| Crystal | Space group | System | Functional | Strain along the (0001) plane normal [%] |
|---|---|---|---|---|
| Ni2Ag2In5Bi | P3m1, #156 | (0001) plane strained biaxially by -3% | r²SCAN | 5.289 |